Formula, Case, Theory, Remark, Result
monoclinic (P21/c) HfO2 with La on 3.12% of the cation sites and F on 1.56% of the anion sites, "stress-free, one quasi-random Hf31LaO63F cell", PBEsol, -, mean static permittivity (at fixed strain) 18.5; lowest principal static permittivity (at fixed strain) 15.2; middle principal static permittivity (at fixed strain) 19.2; highest principal static permittivity (at fixed strain) 21.0
TiO2 in the rutile structure with Sc on 2 of the Ti sites and 1 O site left vacant in 8 formula units, "lowest arrangement found, (101) film clamped to the lattice of MoO2, space group P1, the ideal rutile cell's axes, single domain at 0 K and fixed strain", PBEsol, the same calculation in r2SCAN+rVV10 missed its lab check; undoped rutile TiO2 comes out much too soft, mean static permittivity 45.6; static permittivity normal to the film 39.5; static permittivity along a 46.2; static permittivity along b 49.7; static permittivity along c 40.8